{"compound": "perovskite BaTiO3 with 5 Ca for Ba in 8 formula units", "system": "one quasi-random cell, stress-free", "method": "GGA-PBEsol", "remark": "not checked against measurements; the perovskite cell's tilts and polarity may come from its cation order", "energy relative to 0.375 perovskite BaTiO3 + 0.625 perovskite CaTiO3 [meV per formula unit]": 146.0}